We ran r²SCAN on NbW$_{4}$Si$_{10}$ (niobium tungsten silicide) (space group I4/mmm, #139) and found that its cell length a is 3.221 angstrom and its unit-cell parameter c is 39.45 angstrom. We ran r²SCAN on gallium(III) sulfide (space group I4$_{1}$md, #109) and found that its cell length a is 6.775 angstrom, its unit-cell parameter c is 10.63 angstrom, its ρ is 3.208 g cm⁻³, its mean NN distance is 2.249 angstrom and its average bond length from Ga to its 4 closest atoms is 2.298 angstrom. As measured, Ga2S3 (β) has a density of 3.63 g/cm³ (300 K).